With r2SCAN, we obtain for CuSiP$_{2}$ (I-42d) (remark: without LO-TO splitting) a highest phonon wavenumber at q = 0 (without LO–TO splitting) of 466 cm-1.